- MnFeB2 (space group Amm2), (100) surface, ending in MnB over FeB and, on the other side, ending in FeB over MnB: r2SCAN mean surface energy 3.04 J/m², mean tensile surface stress averaged over directions 3.6 N/m